Simulation summary

Li3PSe4 (space group I-42m) | DFT-PBE | elastic constant C13: 24.39 GPa | elastic constant C33: 31.42 GPa | elastic constant C44: 15.41 GPa | Poisson's ratio (Hill average): 0.338 | longitudinal speed of sound in a polycrystal: 3.565 km/s | transverse speed of sound in a polycrystal: 1.762 km/s
TiMoGe2 (space group P-6m2) | DFT-PBE | elastic constant C13: 127.0 GPa | elastic constant C33: 263.0 GPa | elastic constant C44: 110.4 GPa | Poisson's ratio (Hill average): 0.287 | longitudinal speed of sound in a polycrystal: 5.673 km/s | transverse speed of sound in a polycrystal: 3.100 km/s
TiMoN (space group P3m1) | DFT-PBEsol | elastic constant C13: 158.9 GPa | elastic constant C33: 442.1 GPa | elastic constant C44: 103.1 GPa | Poisson's ratio (Hill average): 0.272 | longitudinal speed of sound in a polycrystal: 7.609 km/s | transverse speed of sound in a polycrystal: 4.256 km/s
Cd3HgS3Se (space group P3m1) | DFT-PBEsol | elastic constant C13: 42.70 GPa | elastic constant C33: 91.27 GPa | elastic constant C44: 13.69 GPa | Poisson's ratio (Hill average): 0.373
In2SeS (space group P6_3mc) | PBE+D3(BJ) | elastic constant C13: 12.94 GPa | elastic constant C33: 37.10 GPa | elastic constant C44: 8.76 GPa
InGaS2 (space group P-6m2) | PBE+D3(BJ) | elastic constant C13: 11.24 GPa | elastic constant C33: 38.29 GPa | elastic constant C44: 9.35 GPa
lithium gallium disulfide (LiGaS2) (space group R3m) | PBE+D3(BJ) | elastic constant C13: 24.83 GPa | elastic constant C33: 70.81 GPa | elastic constant C44: 13.15 GPa
Ti3Pt3Ge2Si (space group I-4m2) | DFT-PBE | elastic constant C13: 129.4 GPa | elastic constant C33: 209.9 GPa | elastic constant C44: 82.70 GPa
Sb2STe2 (space group R3m) | PBE+D3(BJ) | elastic constant C13: 27.78 GPa | elastic constant C33: 50.09 GPa | elastic constant C44: 35.87 GPa | Poisson's ratio (Hill average): 0.247
Ta2CSe (space group P-6m2) | DFT-PBE | elastic constant C13: 123.3 GPa | elastic constant C33: 472.5 GPa | elastic constant C44: 158.5 GPa | Poisson's ratio (Hill average): 0.235 | longitudinal speed of sound in a polycrystal: 5.584 km/s | transverse speed of sound in a polycrystal: 3.286 km/s
TaNbC2 (space group P-6m2) | DFT-PBEsol | elastic constant C13: 147.0 GPa | elastic constant C33: 745.5 GPa | elastic constant C44: 67.18 GPa | Poisson's ratio (Hill average): 0.316 | longitudinal speed of sound in a polycrystal: 6.540 km/s | transverse speed of sound in a polycrystal: 3.393 km/s
WMoTe4 (space group P-6m2) | DFT (LDA) | elastic constant C13: 14.25 GPa | elastic constant C33: 53.77 GPa | elastic constant C44: 27.49 GPa
LiAuSn2 (space group P-3m1) | DFT (LDA) | elastic constant C13: 21.48 GPa | elastic constant C33: 68.38 GPa | elastic constant C44: 29.27 GPa | Poisson's ratio (Hill average): 0.319 | longitudinal speed of sound in a polycrystal: 2.802 km/s | transverse speed of sound in a polycrystal: 1.444 km/s
InScO3 (space group R3c) | DFT-PBEsol | elastic constant C13: 118.7 GPa | elastic constant C33: 230.0 GPa | elastic constant C44: 71.23 GPa
HfSiC2 (space group P3m1) | DFT-PBEsol | elastic constant C13: 106.0 GPa | elastic constant C33: 374.4 GPa | elastic constant C44: 8.54 GPa | Poisson's ratio (Hill average): 0.387
GaAlAsSb (space group R3m) | DFT (LDA) | elastic constant C13: 32.71 GPa | elastic constant C33: 127.5 GPa | elastic constant C44: 31.37 GPa